Calculated properties

At the GGA-PBE level, tetragonal FePtNi6 [P4/mmm, no. 123] shows a unit-cell edge length a of 3.606 angstrom, a length of lattice vector c of 7.174 angstrom, a calculated density of 10.74 g cm⁻³, a ⟨dNN⟩ of 2.504 angstrom, a minimum first-shell distance around Fe of 2.489 angstrom and a largest Fe–ligand distance in the first coordination shell of 2.550 angstrom.

According to rev-vdW-DF2, rhombohedral GeGa2Te4 [R-3m, no. 166] (+1.5% [0001] uniaxial strain) has an average Poisson strain of -0.285 %.

At the r²SCAN level, trigonal AlMo [P3m1, no. 156] shows an electronic density of states near the Fermi level (within about 0.2 eV) of 0.837 states/eV per atom.

At the GGA-PBE level, orthorhombic zinc silicon nitride (-1% (010) biaxial strain) shows a lowest Γ-point phonon frequency excluding acoustic modes (imaginary reported as negative) of 138.0 cm⁻¹, a mean high-frequency relative permittivity of 5.117 and a polarization-averaged long-wavelength refractive index of 2.262. Experimentally, ZnSiN2 (Pna21) has a refractive index of 2.205 (film, at 676.4 nm, along c, TE max guided mode, assumed to be n_z).

At the GGA-PBE level, orthorhombic CaCdCo2Al8 [Cmmm, no. 65] shows a calculated density of 3.716 g cm⁻³, a ⟨dNN⟩ of 2.529 angstrom, a unit-cell edge length a of 7.950 angstrom, a b lattice parameter of 14.39 angstrom, a length of lattice vector c of 3.799 angstrom and an average nearest-neighbor distance at the 2-coordinate Cd site of 2.508 angstrom.

According to GGA-PBE, Sr2TiHfO6 [P4/mmm] (at 6 GPa) has a unit-cell edge length a of 4.009 angstrom, a length of lattice vector c of 7.953 angstrom, a calculated density of 6.464 g cm⁻³, a ⟨dNN⟩ of 2.126 angstrom, a minimum first-shell distance around Sr of 2.758 angstrom and a largest Sr–ligand distance in the first coordination shell of 2.891 angstrom.

According to rSCAN, trigonal W7CrN8 [P3m1, no. 156] has an electronic density of states near the Fermi level (within about 0.4 eV) of 0.367 states/eV per atom.

According to GGA-PBEsol, rhombohedral BaFe2HfO6 [R3, no. 146] has a largest on-site spin moment of 3.548 μB.

At the GGA-PBE level, rhombohedral Ta4WC5 [R-3m, no. 166] (+0.75% (0001) biaxial strain) shows a unit-cell edge length a of 3.178 angstrom, a length of lattice vector c of 38.34 angstrom, a calculated density of 14.38 g cm⁻³, a ⟨dNN⟩ of 2.231 angstrom, a minimum first-shell distance around C of 2.213 angstrom and a largest C–ligand distance in the first coordination shell of 2.250 angstrom.

At the GGA-PBE level, trigonal In6PAs3Sb2 [P3m1, no. 156] ((0001)-plane biaxial strain: +2.4%, cell clamped out of plane) shows an electronic density of states near the Fermi level (within about 0.4 eV) of 0.516 states/eV per atom, an E_strain of 10.49 meV per atom and a ⟨σ∥⟩ (tension positive) of 2.677 GPa.

According to GGA-PBEsol, monoclinic Cu6Al5 [C2/c, no. 15] has a heat of formation of -0.12 eV per atom.

At the PBE+D3(BJ) level, Bi4Sb2Te5Se [P3m1] (+1% biaxial strain in the (0001) plane) shows an E_strain of 1.342 meV per atom and a ⟨σ∥⟩ (tension positive) of 0.667 GPa.